First-principles data

Task: estimate the r²SCAN+rVV10 result for H2 adsorbed on amorphous HfO2 substrate with 6.7 OH sites per square nanometer bearing the surface-bound MoOCl3 and Cl fragments of a dissociated MoOCl4 molecule (surface cell area 1.19 nm²) (remark: one patch of a glass that a learned potential made; the precursor's own reaction is doubtful; the reference surface relaxed to a lower form).
Answer: change in the surface-normal dipole moment per cell on adsorption, positive if its positive end is on the vacuum side 0.01 e Å, ΔZPE for adsorption 0.02 eV and harmonic-limit adsorption entropy at 250 °C, 1 bar -44 J/(mol K)